Calculations on Co adatom on Co(1 ML)/Ru(0001), pseudomorphic with PBEsol (remark: not checked against measurements; it's partly embedded in the top layer; the added element's arrangement is assumed) yield an energy barrier for the exchange mechanism with a surface atom of 0.417 eV.